Simulation summary

tetragonal Os4WZrSc2(101) (P4/mmm, no. 123) by r²SCAN → specific surface energy 2.85 J m⁻²
tetragonal Cu6Pt4Ni4Sb5 (I-4, no. 82) by r²SCAN → ΔH_f -0.10 eV/atom
monoclinic Pt6Er9Nd5 (Cm, no. 8) by r²SCAN → shear modulus of elasticity 17 GPa, Young's modulus 46 GPa
orthorhombic In2VO8As (Pmmn, no. 59) by r²SCAN → volume per atom 13.3 Å³ per atom
corundum-type dititanium trioxide by r²SCAN → Wulff-averaged surface energy 1.37 J m⁻², area fraction of the dominant facet family in the Wulff shape 62 %, degree of flatness of the equilibrium particle shape 1, elongation of the Wulff shape 1.16, sphericity Ψ of the equilibrium particle shape 0.92, 5 nm particle formation energy -3.048 eV/atom
orthorhombic Ta2LaNaO7 (Imma, no. 74) by GGA-PBEsol → shear modulus of elasticity 101 GPa, Young's modulus 248 GPa
tetragonal Al2Ga2Ni11Fe (P4/mmm, no. 123) by r²SCAN → largest local moment 2.91 μB, net magnetization 0.39 T, absolute spin polarisation at the Fermi level 59 %, lowest energy among non-FM spin configurations, referenced to FM 96 meV per magnetic atom
trigonal Zr2SrCN2 (P-3m1, no. 164) by r²SCAN → volume per atom 14.1 Å³ per atom
orthorhombic CaLiN (Pnma, no. 62) by HSE → theoretical band gap 2.42 eV
monoclinic Ir2RhS4 (C2/m, no. 12) by r2SCAN+rVV10 → bulk elastic modulus 180 GPa
orthorhombic Al2CdSiP4 (Cmc2_1, no. 36) by r²SCAN → ΔH_f -0.48 eV/atom
orthorhombic AlCsGeO4(110) (Pma2, no. 28) by r²SCAN (remark: perhaps lowered by a distortion) → specific surface energy 0.92 J m⁻²